Calculated properties

When P impurity at the (10-12) symmetric tilt boundary with [1-210] tilt axis in hexagonal close-packed Ru (substitutional at a Ru site 3.4 Å from the GB plane, one solute per 0.69 nm²) is calculated with DFT (r2SCAN) (remark: this method missed its lab check), the segregation energy ΔE_seg from a bulk Ru substitutional site (negative if bound) is -0.01 eV.